Computed values

| Formula | Space group | System | Theory | Remark | A_iso(³⁹K) [MHz] | Anisotropic ³⁹K hyperfine constant b (A∥ = a + 2b) [MHz] |
|---|---|---|---|---|---|---|
| α-quartz silica | P3_221, no. 154 | zirconium–potassium defect pair (Zr_{Si}–K_{i}), charge 0, spin 1/2, about C1 symmetry, nucleus: K with 8 O at 2.43 to 3.04 Å, part of the defect, 3.22 Å from the atom with the most spin | PBEsol on HSE06 geometries | this charge is never the stable one; the isotropic part lacks core polarization | 8.55 | 0.22 |